{"formula": "Ti3Pd2PtIn3", "sg": "P-62m", "xc": "MACE-MPA-0 (machine-learned potential)", "formation energy per atom [eV/atom]": -0.4}
{"formula": "Rb2SeCl6", "sg": "Fm-3m", "xc": "LDA", "remark": "doubtful: it includes the strain energy of another functional's geometry", "formation energy per atom [eV/atom]": -1.3}
{"formula": "BaHOI", "sg": "P63mc", "xc": "LAK", "formation energy per atom [eV/atom]": -2.1}
{"formula": "VTaSiC3", "sg": "P3m1", "xc": "mBEEF", "formation energy per atom [eV/atom]": 0.1}
{"formula": "PbSi6C3Ge4", "sg": "R3m", "xc": "vdW-DF2", "remark": "doubtful: it includes the strain energy of another functional's geometry", "formation energy per atom [eV/atom]": 0.5}
{"formula": "NiAu", "sg": "R-3m", "xc": "AM05", "formation energy per atom [eV/atom]": 0.2}
{"formula": "AlNb2Mo", "sg": "Immm", "xc": "rMS-RPBEl", "formation energy per atom [eV/atom]": -0.1}
{"formula": "CsScSSe", "sg": "R3m", "xc": "WC", "remark": "doubtful: it includes the strain energy of another functional's geometry", "formation energy per atom [eV/atom]": -1.7}
{"formula": "LaYMn2Al6", "sg": "Fm-3m", "xc": "MACE-MPA-0 (machine-learned potential)", "formation energy per atom [eV/atom]": -0.3}
{"formula": "Ag3Pd5", "sg": "Cm", "xc": "HSE06", "remark": "doubtful: it includes the strain energy of another functional's geometry", "formation energy per atom [eV/atom]": -0.1}
{"formula": "CoNi5Si6", "sg": "Pmm2", "xc": "mBEEF", "formation energy per atom [eV/atom]": -0.4}
{"formula": "BaAg2GeSi", "sg": "I4mm", "xc": "r²SCAN-L", "formation energy per atom [eV/atom]": -0.3}
{"formula": "Ga8Te5Se3", "sg": "Pm", "case": "Pm order with 53% unlike pairs", "xc": "rev-vdW-DF2", "formation energy per atom [eV/atom]": -0.4}
{"formula": "Cs2TlRhF6", "sg": "Fm-3m", "xc": "r2SCAN", "formation energy per atom [eV/atom]": -2.4}
{"formula": "Ru2As3P", "sg": "Pm", "xc": "PBEsol", "formation energy per atom [eV/atom]": -0.5}
{"formula": "PbHgSSe", "sg": "P2/m", "xc": "LDA", "remark": "doubtful: it includes the strain energy of another functional's geometry", "formation energy per atom [eV/atom]": -0.3}
{"formula": "WFe3", "sg": "P4/mmm", "xc": "BEEF-vdW", "formation energy per atom [eV/atom]": 0.1}
{"formula": "Sn3Se4", "sg": "C2/m", "xc": "PET-OMAD-S (machine-learned potential)", "formation energy per atom [eV/atom]": -0.4}
{"formula": "Zr2CN", "sg": "C2/m", "xc": "LDA", "remark": "doubtful: it includes the strain energy of another functional's geometry", "formation energy per atom [eV/atom]": -1.7}
{"formula": "FeSn2", "sg": "Fmmm", "xc": "SevenNet-0 (machine-learned potential)", "formation energy per atom [eV/atom]": 0.0}
{"formula": "Ba4SiCl4", "sg": "C2/m", "xc": "LDA", "remark": "doubtful: it includes the strain energy of another functional's geometry", "formation energy per atom [eV/atom]": -2.1}
{"formula": "TaGeSe2", "sg": "P63/mmc", "xc": "SevenNet-l3i5 (machine-learned potential)", "formation energy per atom [eV/atom]": -0.5}
{"formula": "GeSiC3", "sg": "R3m", "xc": "SevenNet-0 (machine-learned potential)", "remark": "doubtful: it includes the strain energy of another functional's geometry", "formation energy per atom [eV/atom]": 0.6}
{"formula": "TiPtS3Se", "sg": "Pm", "xc": "rev-vdW-DF2", "formation energy per atom [eV/atom]": -0.9}